r²SCAN predicts that MoCo<sub>2</sub>Ni (space group I4/mmm, #139) has a log-log slope of magnetic moment versus volume of 1.11 and a bulk modulus of 220 GPa.